DFT results

compound, space group, case, theory, remark, result
rhombohedral Al5N2As2Sb, "R3m, no. 160", -, HISS+SOC, -, calculated E_g 0.00 eV
tetragonal ScPd2Ag, "P4/mmm, no. 123", at the lattice parameters of ScPd2Cu, HSE06, -, lowest zone-center optical phonon frequency (negative if imaginary) 146.1 cm-1
hexagonal Sc3Zn4Si2, "P-62m, no. 189", -, r²SCAN, -, atomic volume 16.4 A^3/atom
rhombohedral RuCo2Ni2, "R-3m, no. 166", -0.8% (0001) biaxial strain, HISS, -, magnetic moment per atom 1.44 μB/atom
chalcopyrite AgAlS2, -, -, PBEsol, -, lowest zone-center optical phonon frequency (negative if imaginary) 34.81 cm-1
trigonal Ga2AlN2As, "P3m1, no. 156", 4 GPa, r2SCAN+SOC, -, atomic volume 13.9 A^3/atom
SrN3F, P21/m, -, r2SCAN+D3(BJ), doubtful, harmonic mean of the directional hole effective masses 2.280 m0
orthorhombic TaMo5, "Cmmm, no. 65", -, SevenNet-l3i5 (machine-learned potential), -, ΔH_f -0.12 eV per atom
Ni2In2SnSb, P-4m2, -, PBEsol, -, density 8.286 g/cc; mean nearest-neighbour (NN) spacing 2.661 Å; length of lattice vector a 4.372 Å; c 6.160 Å; average nearest-neighbor distance at the 8-coordinate Ni site 2.674 Å
monoclinic Ga2SnPbSe2, "Cm, no. 8", at the lattice parameters of Ga2SnGeSe2, r2SCAN+rVV10, without LO-TO splitting, top zone-centre optical mode 251 cm-1
orthorhombic KLi2F3, "Immm, no. 71", -, PET-MAD-S 1.6 (machine-learned potential), without LO-TO splitting, top zone-centre optical mode 488 cm-1
monoclinic K2ScInO4, "P2/m, no. 10", -, GW (G₀W₀@HSE06), -, calculated min. direct gap 5.497 eV